Computed values

KMoO$_{3}$ [Pm$\bar{3}$m], wavelength: 1064; PBEsol bands without spin; free electrons' plasma energy from the bands 5.08 eV; plasma edge from the bands 2.04 eV; ε1 at 1064 nm from the bands -14.3; ε2 at 1064 nm from the bands 2.0